{"formula": "OH-terminated β-Ga2O3(010) with 5.8 terminal OH/nm² plus 5.8 bridging OH/nm²", "case": "reaction O-H* + O-GaCl2* → (O)2GaCl* + HCl (later ligand exchange; following O-H* + GaCl3 → O-GaCl2* + HCl; the grafted Ga is bonded to one O and two OH of the surface), 1.37 nm² surface cell", "xc": "r2SCAN+rVV10", "remark": "the saddle may be that of another motion", "d(H–Cl) at the TS (bond formed) [Å]": 1.29, "transition-state interatomic distance of the O–H bond broken in the reaction [Å]": 2.51, "TS bond length of the shorter of the two Ga–Cl bonds that are cleaved [Å]": 3.98, "R(Ga-Cl) in the transition-state geometry, longer of the two bonds broken [Å]": 4.19, "ν_i(TS), lower bound [cm⁻¹]": 207}
{"formula": "mixed OH- and H-terminated Ge(100)-(2×1), one of each on every dimer, OH all on one side of the dimer row", "case": "reaction O-H* + TiCl4 → O-TiCl3* + HCl (first ligand exchange), 1.28 nm² surface cell", "xc": "r2SCAN+rVV10", "d(H–Cl) at the TS (bond formed) [Å]": 1.62, "d(Ti–O) at the TS (bond formed) [Å]": 1.86, "transition-state interatomic distance of the O–H bond broken in the reaction [Å]": 1.14, "transition-state interatomic distance of the Ti–Cl bond broken in the reaction [Å]": 3.05, "ν_i(TS), lower bound [cm⁻¹]": 182}